According to AM05, BaSrPt10 (space group P6/mmm, No. 191) (remark: doubtful: it includes the strain energy of another functional's geometry) has an E_form of -0.43 eV per atom. At the LDA level, HfZrS4 (space group P-4m2, No. 115) shows an atomic volume of 19.4 Å^3/atom.